Simulation summary

| Formula | Space group | Case | Theory | Remark | Result |
|---|---|---|---|---|---|
| Ti3NbO8 | P2/m, No. 10 | ε_biax = +1.5% in the (100) plane | r²SCAN+SOC | doubtful | near-Fermi-level density of states (DOS, window half-width ≈ 0.4 eV) 0.367 states/eV per atom |
| CoNi5Al6 | P2/m, No. 10 | ε_biax = -2.4% in the (001) plane, all other strains zero | GGA-PBE | - | near-Fermi-level density of states (DOS, window half-width ≈ 0.4 eV) 0.480 states/eV per atom; electron spin polarization in an energy window around E_F -0.56 %; maximum local spin moment 0.213 μB; strain-induced change in total energy 17.54 meV atom⁻¹; average in-plane normal stress (+ tensile, − compressive) -10.06 GPa |
| HfSn3Se8 | Pmmm, No. 47 | - | GGA-PBEsol | doubtful | near-Fermi-level density of states (DOS, window half-width ≈ 0.4 eV) 0.320 states/eV per atom |
| TaMo3S8 | P-6m2, No. 187 | +4.5% axial strain in the [0001] direction | r2SCAN meta-GGA | - | near-Fermi-level density of states (DOS, window half-width ≈ 0.4 eV) 0.165 states/eV per atom |
| ScCoSi | Pnma | - | PW91 | doubtful: the average over energy may be far from the value at the Fermi level itself, and can even change the other way | near-Fermi-level density of states (DOS, window half-width ≈ 0.4 eV) 0.549 states/eV per atom |
| W6CdSnSe6 | P-6, No. 174 | - | GGA-PBE | - | near-Fermi-level density of states (DOS, window half-width ≈ 0.4 eV) 0.324 states/eV per atom |
| TaSiGe2 | P3m1, No. 156 | - | GGA-PBE | - | near-Fermi-level density of states (DOS, window half-width ≈ 0.4 eV) 0.584 states/eV per atom |
| CaCo2Zn9 | P6/mmm, No. 191 | ε_biax = -3.6% in the (0001) plane | DFT-LDA | doubtful: the average over energy may be far from the value at the Fermi level itself, and can even change the other way | near-Fermi-level density of states (DOS, window half-width ≈ 0.4 eV) 0.539 states/eV per atom |
| ZrMo3Te8 | Pm | +2.4% uniaxial strain along [001] | r2SCAN meta-GGA | - | near-Fermi-level density of states (DOS, window half-width ≈ 0.4 eV) 0.486 states/eV per atom |
| MnCoPt2 | Pmmm | - | GGA-PBEsol | - | near-Fermi-level density of states (DOS, window half-width ≈ 0.4 eV) 1.009 states/eV per atom; maximum local spin moment 3.340 μB |
| W3C | Pnma | -2.4% biaxial strain in the (010) plane | r2SCAN meta-GGA | - | near-Fermi-level density of states (DOS, window half-width ≈ 0.4 eV) 0.421 states/eV per atom; average in-plane normal stress (+ tensile, − compressive) -14.50 GPa |
| C14 Be2V | P63/mmc, No. 194 | - | PW91 | doubtful | near-Fermi-level density of states (DOS, window half-width ≈ 0.4 eV) 0.694 states/eV per atom |
| CoPdNi2Si8 | Cm, No. 8 | - | GGA-PBEsol | - | near-Fermi-level density of states (DOS, window half-width ≈ 0.4 eV) 0.219 states/eV per atom |
| ditantalum carbide | Pbcn, No. 60 | - | GGA-PBEsol | - | near-Fermi-level density of states (DOS, window half-width ≈ 0.4 eV) 0.363 states/eV per atom |
| niobium(IV) oxide | C2/m, No. 12 | ε_biax = +2.4% in the (100) plane | GGA-PBEsol | - | near-Fermi-level density of states (DOS, window half-width ≈ 0.4 eV) 0.324 states/eV per atom; strain-induced change in total energy 7.818 meV atom⁻¹; average in-plane normal stress (+ tensile, − compressive) 3.964 GPa |
| TiMoS5 | Pmn21, No. 31 | at 2 GPa | GFN1-xTB (tight binding) | - | near-Fermi-level density of states (DOS, window half-width ≈ 0.4 eV) 0.785 states/eV per atom |
| Mg4WSiO8 | P3m1 | - | TPSS | - | near-Fermi-level density of states (DOS, window half-width ≈ 0.4 eV) 0.416 states/eV per atom |
| Au9Ag2NiIn3 | P3m1, No. 156 | - | GGA-PBEsol | - | near-Fermi-level density of states (DOS, window half-width ≈ 0.4 eV) 0.437 states/eV per atom |
| Zr5Sn3Se | P63/mcm, No. 193 | ε_biax = +0.8% in the (0001) plane | GGA-PBEsol | - | near-Fermi-level density of states (DOS, window half-width ≈ 0.4 eV) 0.476 states/eV per atom; strain-induced change in total energy 2.275 meV atom⁻¹; average in-plane normal stress (+ tensile, − compressive) 2.173 GPa |
| Li9Si4 | P63/mmc | - | RPBE | - | near-Fermi-level density of states (DOS, window half-width ≈ 0.4 eV) 0.208 states/eV per atom |
| WPtS2Te2 | Cm, No. 8 | - | GGA-PBE | - | near-Fermi-level density of states (DOS, window half-width ≈ 0.4 eV) 0.348 states/eV per atom |
| NbMo2ReS8 | P-6m2, No. 187 | - | vdW-DF-cx | - | near-Fermi-level density of states (DOS, window half-width ≈ 0.4 eV) 0.404 states/eV per atom; electron spin polarization in an energy window around E_F 7.45 %; maximum local spin moment 0.321 μB |
| HfMoCN | Pm, No. 6 | - | LAK | - | near-Fermi-level density of states (DOS, window half-width ≈ 0.4 eV) 0.323 states/eV per atom |
| Zr2Pt3S2Se8 | P-3m1, No. 164 | +3.6% axial strain in the [11-20] direction | GFN1-xTB (tight binding) | doubtful: it relaxed to a cell whose proportions differ from the given one's by over 8% | near-Fermi-level density of states (DOS, window half-width ≈ 0.4 eV) 0.613 states/eV per atom; strain-induced change in total energy 4.042 meV atom⁻¹; uniaxial stress σ (positive in tension) 2.114 GPa |